initially clean GaAs(110) after adsorption of 3.0 Br atoms per nm², removal of one surface atom as AsBr3(g), cell area 1.35 nm² by r2SCAN+rVV10 (remark: not checked against measurements; a rebuilt layer, which a real surface needn't reach; an upper bound) -> removal energy (at the easiest site found, with any ligands taken from the surface) 4.87 eV
CsCl-type NiAl Σ3 (111)[1-10] symmetric tilt boundary with Zn replacing Ni, 1.76 at/nm² of solute by GGA-PBEsol (remark: not checked against measurements) -> segregation energy from the same sort of site in bulk NiAl (negative if bound) (most stable site) -0.50 eV